First-principles data

Calculations on the (11-20) surface of silver subfluoride (Ag2F) [P-3m1] (4.6 Å film) with MACE-MPA-0 (machine-learned potential) yield a surface energy of 0.64 J/m2.

With GGA-PBE, we obtain for a (1 0 0)-oriented orthorhombic HfSnO4 surface [Cmmm] (10.1 Å thick film) (remark: doubtful: it includes the strain energy of another functional's geometry) a surface energy of 1.04 J/m2.

With r²SCAN, we obtain for the (110) surface of MnNiAs [F-43m] (4.0 Å film) (remark: doubtful: it includes the strain energy of another functional's geometry) a surface energy of 1.35 J/m2.

With GGA-PBEsol, we obtain for a (0 1 0)-oriented monoclinic GeSiN2O surface [Cc] (8.5 Å thick film) a surface energy of 1.91 J/m2.

With PET-MAD-S 1.6 (machine-learned potential), we obtain for a (1 0 0)-oriented orthorhombic SnSi2C3 surface [Imm2] (9.7 Å thick film) a surface energy of 2.42 J/m2.

Calculations on a (11-20)-oriented trigonal InAlAs2 surface [P3m1] (8.3 Å thick film) with r²SCAN yield a surface energy of 0.58 J/m2.

Calculations on the (001) surface of InCl [Cmcm] (11.3 Å film) with GGA-PBE yield a surface energy of 0.11 J/m2.

With PW91, we obtain for the (110) surface of Al2PAs [Pmn21] (13.6 Å film) (remark: doubtful: it includes the strain energy of another functional's geometry) a surface energy of 0.71 J/m2.

Calculations on the (010) surface of Si3GeC2 [Cc] (5.1 Å film) with PBE+D3 (remark: doubtful: it includes the strain energy of another functional's geometry) yield a surface energy of 1.58 J/m2.

Calculations on the (001) surface of CdO [Fm-3m] (7.2 Å film) with GGA-PBE yield a surface energy of 0.55 J/m2. When CdO (Fm-3m) is measured, the mean surface energy is 0.5 J/m² (rough surface enthalpy from heat of dissolution of powder, heat of solution calorimetry).

With SevenNet-l3i5 (machine-learned potential), we obtain for a (1 0 0)-oriented tetragonal Ni6SiSe2 surface [I4mm] (3.5 Å thick film) a surface energy of 1.10 J/m2.

Calculations on the (11-20) surface of WC-type MoN [P-6m2] (5.7 Å film) with GGA-PBEsol yield a surface energy of 2.23 J/m2.

Calculations on a (0 1 0)-oriented orthorhombic TaMo surface [Cmmm] (14.0 Å thick film) with MACE-MPA-0 (machine-learned potential) yield a surface energy of 2.71 J/m2.

With r²SCAN+rVV10, we obtain for the (110) surface of ScAu2In [Fm-3m] (9.5 Å film) (remark: doubtful: it includes the strain energy of another functional's geometry) a surface energy of 1.28 J/m2.

Calculations on the (100) surface of Fe2Co5 [C2/m] (12.2 Å film) with PET-OMat-S (machine-learned potential) yield a surface energy of 2.36 J/m2.

Calculations on a (0 0 1)-oriented monoclinic Pt2GeSi surface [P2_1] (16.3 Å thick film) with PET-MAD-S 1.6 (machine-learned potential) (remark: doubtful) yield a surface energy of 0.86 J/m2.